1. Si(OEt)4 adsorbed on bare TiN(100), coverage 0.86 per nm², intact: vdW-DF2 closest bonding distance of adsorbate O to surface Ti 2.12 Å